{"compound": "clean InAs(001)-β2(2×4)", "system": "neutral Al atom on In's site, surface supercell of 2.96 nm²", "method": "rev-vdW-DF2//r²SCAN+rVV10", "remark": "r2SCAN+rVV10 missed its lab check", "E_seg, 6th → 2nd atomic layer (4-fold site), negative if favorable [eV]": 0.25, "ΔE_seg from atomic layer 6 to a threefold site of atomic layer 2 (top layer = 1), negative if favourable [eV]": 0.41, "layer-6-to-layer-4 segregation energy, negative values favour segregation [eV]": -0.02}